Calculated properties

single tantalum adatom at an A-type step, with its square microfacet, on Cu(111) / transition-state theory on r²SCAN+rVV10 (remark: this method missed its lab check on barriers; the adatom is metastable, as it's lower once it enters or rearranges the surface; functionals disagree on its spin; the prefactor is assumed, and may be tenfold off; only a scale, as the barrier is under 3 kT) / rate constant k(25 °C) per path for descent of the step by the exchange mechanism 3.8e+11 s⁻¹ / rate constant k(100 °C) per path for descent of the step by the exchange mechanism 5.1e+11 s⁻¹ / rate constant k(250 °C) per path for descent of the step by the exchange mechanism 7.1e+11 s⁻¹ / rate constant k(400 °C) per path for descent of the step by the exchange mechanism 8.5e+11 s⁻¹
reaction of HCl with Al(OH)2(AsH2)(H2O) in water to give AsH3 and AlCl(OH)2(H2O), 1 M undissociated species in pure water, implicit solvent only / ωB97M-V/C-PCM//B3LYP-D4 (remark: checked against only a few measurements) / G(products) − G(reactants) at 25 °C -119.0 kJ mol⁻¹
O vacancy near the interface of amorphous Al2O3 on monolayer WSe2, 4.1 Å deep in the a-Al2O3 layer measured from interface 1, bonded to 4 Al / HISS (remark: one site in one model; one charge is only metastable; includes a wider rearrangement of the stack; not converged with the cell's size; an unsure charge correction; a lower structure may be missing; the same calculation in HSE06 missed its lab check) / (+2/+1) charge transition level above the VBM of monolayer WSe2 2.83 eV / (+2/0) charge transition level above the VBM of monolayer WSe2 2.38 eV
cleavage of the In–P bond by HF in water for the In(OH)2(H2O)-PH2 cluster model of InP, microsolvated by 2 extra waters, 1 mol/L etchant, metal binds the entering ligand first / r²SCAN-D4/SMD//B3LYP-D4 (remark: this method missed its lab check; the metal has fewer neighbors than in many solids, so may react far more easily than its film; the metal may hold too few waters; ωB97M-V's barriers on metals are below measured ones) / ΔG‡ at 25 °C (maximum rise in G from the reactants or any prior on- or off-path minimum) 84.7 kJ mol⁻¹ / log10 of the per-bond transition state theory rate in s⁻¹ at 25 °C in 1 M etchant -2.1
Ti5Si3 in P6_3/mcm, La_{Si} defect / r2SCAN / La magnetic moment 0.03 μB / relaxation volume ΔV_rel 14.2 Å^3 / nearest La–Ti separation 2.52 angstrom / nearest La–Si separation 3.12 angstrom
amorphous oxide of In and Zn in the atomic ratio 1:1, In atom (with a share of the trapped electrons; neighbours O at 2.13, 2.15, 2.23 and 2.28 Å; nearest metal Zn at 2.61 Å; 4.44 Å from the defect) at interstitial H (charge -1; as a hydroxyl; nearest metals Zn at 2.3 Å, In at 2.5 Å, Zn at 2.5 Å, Zn at 2.7 Å and In at 3.0 Å) / r2SCAN (remark: a learned potential made the glass; it may ionize in a larger cell; metals trap two of the electrons, and in HSE06 such forms are almost never as stable as charge +1; includes a lasting rearrangement of the glass) / number of s electrons gained within the atom's sphere on introducing the defect 0.12
Ni(CO)4 adsorbed on Al-terminated Ni2Al3(10-11) / rev-vdW-DF2 / shortest Ni-Al distance (adsorbate Ni, surface Al) 2.42 angstrom / shortest C-Al distance (adsorbate C, surface Al) 1.96 angstrom / shortest O-Al distance (adsorbate O, surface Al) 1.88 angstrom / r_max(Ni–C), adsorbate-internal bonds 1.96 angstrom / r_max(C–O), adsorbate-internal bonds 1.47 angstrom
gaseous AsO2Cl, name: chlorodioxoarsenic / G0W0@ωB97X-D3(BJ)//ωB97X-D3(BJ) (remark: not checked against measurements) / binding energy of occupied level 9, counted from the highest, with levels of like energy grouped 27.2 eV / binding energy of occupied level 10, counted from the highest, with levels of like energy grouped 30.2 eV / binding energy of occupied level 11, counted from the highest, with levels of like energy grouped 31.6 eV